Simulation summary

| formula | case | functional | remark | base-10 logarithm of the Arrhenius A factor for reaction from the adsorbed precursor state in s⁻¹ at 250 °C | log10 of the rate constant from the adsorbed state in s⁻¹ at 250 °C |
|---|---|---|---|---|---|
| amorphous SiO2 with 4.1 OH per nm² | reaction Ru(dmbd)(CO)3 → Ru(dmbd)(CO)2* + CO (Ru(dmbd)(CO)3 = tricarbonyl(2,3-dimethylbutadiene)ruthenium) at a full inhibitor layer of (dimethylamino)trimethylsilane (bound by SiMe3(NMe2) + H* → SiC3H9* + C2H7N; 2.8 per nm²), less one molecule per cell,, 1.45 nm² cell, gas at 10 Pa | transition-state theory on r²SCAN+rVV10 | not checked against measurements; from a constrained structure, not a true saddle; one patch of a glass that a learned potential made; the constraint may raise the top; the slab has a lower form; the true top may be higher; with estimated vibrations | 11.1 | -16.5 |